| Crystal | Space group | Case | Theory | Remark | Calculated Eg [eV] |
|---|---|---|---|---|---|
| Tl₂TaNbO₂Br₈ | No. 1 | - | hybrid DFT (HSE06) | - | 1.85 |
| ZrPdSn(101̄0) slab | No. 194 | 12.1-Å-thick slab | hybrid DFT (HSE06) | - | 0.00 |
| Sr₂CaO₃(101̄0) slab | No. 164 | 6.1-Å-thick slab | r²SCAN+D4 | - | 1.56 |
| LiLaNiSn | No. 216 | - | PBEsol+DMFT | - | 0.51 |
| Sc₄AsS₃ | No. 139 | - | DFT (r2SCAN) | - | 0.00 |
| Ba5P4 | Cmce | (001) surface, 12.5 Å film | hybrid DFT (HSE06) | - | 1.12 |
| In₃AlSb₄ | No. 38 | - | DFT (PBEsol) | doubtful: the gap is so narrow that the bands may be crossed or inverted | 0.02 |
| AgCu6 | R-3 | - | hybrid DFT (HSE06) | - | 0.00 |
| RuTlF₆ | No. 166 | - | DFT (PBEsol) | - | 0.89 |
| Co5Pd | P4/mmm | (110) surface, 3.6 Å film | PBEsol+DMFT | - | 0.00 |
| Y₈C₄Bi(110) slab | No. 12 | 10.4-Å-thick slab | r²SCAN+D3(BJ)-ATM+SOC | - | 0.00 |
| TaNbW₂ | No. 99 | - | MS0 | - | 0.00 |
| Cr₅Al(100) slab | No. 65 | 8.2-Å-thick slab | N12 | doubtful | 0.00 |
| RhTeBr | No. 12 | two-dimensional crystal, layer number N = 1 | HSE06+D3 | - | 2.19 |
| Sc₆PtSe₅(010) slab | No. 12 | 5.7-Å-thick slab | DFT (r2SCAN) | - | 0.27 |
| LaAu₂Zn₂ | No. 139 | - | WC | - | 0.00 |